## trigonal SiO₂(101̄0) on monoclinic Lu₂WO₆(101)
r2SCAN+rVV10 with HSE06 band edges results
valence band offset (film relative to the substrate): -0.208 eV
conduction band offset (film relative to the substrate): 2.91 eV

## Pa-3 MgSe2(110) on Fd-3m Si(110), fit 3
r2SCAN+rVV10 results
ideal work of separation (W_sep): 1.46 J m⁻²
minimum distance across the interface d_min: 2.30 Å
interfacial dipole energy: -0.0566 eV

## Al₃Ba/Al₂O₃ stack
r2SCAN meta-GGA results
remark: a learned potential made the glass
work function of the metal surface exposed by separating the interface: 2.31 eV
unrelaxed work of separation: 1.25 J m⁻²

## cubic ZnS(110) grown on rhombohedral RbYS₂(101̄1)
r2SCAN+rVV10 results
ideal work of separation (W_sep): 0.397 J m⁻²
minimum distance across the interface d_min: 2.29 Å
interfacial dipole energy: 2.05 eV

## I4/mmm WSi2(110) on Fd-3m Ge(111)
r2SCAN+rVV10 results
remark: this method failed a lab check: work of separation
ideal work of separation (W_sep): 2.22 J m⁻²

## NbC(100)/monolayer ZrSe₃ junction
r2SCAN+rVV10 with HSE06 band edges results
remark: the sheet didn't stay whole; this method failed a lab check: a barrier's change between two contacts, against spectra
barrier height ΦBn: 0.600 eV
barrier height ΦBp: 0.624 eV

## Al₀.₅Ti₀.₅O₁.₀₇N₀.₄₆ on top of GaN
r2SCAN with hybrid band edges results
remark: a learned potential made the glass
valence band offset (VBO, barrier for holes): 0.315 eV

## Re(0001)/monolayer WSi₂N₄ junction
r2SCAN+rVV10 results
unrelaxed work of separation W_sep: 0.500 J m⁻²
interfacial separation d_int: 3.18 Å
contact work function: 5.04 eV
vacuum level with the sheet relative to that without it: -1.28 eV

## hexagonal Mg(0001) grown on NaCl-type NdS(100)
r2SCAN+rVV10 results
ideal work of separation (W_sep): 0.801 J m⁻²
minimum distance across the interface d_min: 2.92 Å
contact potential difference Φ(film) − Φ(substrate): 1.47 eV

## PtRu/HfSiO₄ stack
r2SCAN meta-GGA results
remark: a learned potential made the glass
work function of the metal surface exposed by separating the interface: 5.00 eV
unrelaxed work of separation: 0.891 J m⁻²

## monoclinic Ni₃Sn₄(001) grown on rock-salt MgO(100), fit 2
r2SCAN+rVV10 results
remark: this method failed a lab check: work of separation
ideal work of separation (W_sep): 0.525 J m⁻²

## ZnBe₂Ni₃Ge (space group Cmcm)
r2SCAN meta-GGA results
mean atomic volume: 10.8 Å³ per atom